Within PET-OMAD-S (machine-learned potential), a Br_Se center (site 3 of 3) in trigonal MgCd3Se3Te (P3m1, #156) (1-in-12 replacement) is found to have a ΔE_sub of 0.22 eV.

Within PET-OMat-S (machine-learned potential), orthorhombic BaAuSn (Imm2, #44) (remark: without LO-TO splitting) is found to have a highest phonon wavenumber at q = 0 (without LO–TO splitting) of 128 cm⁻¹.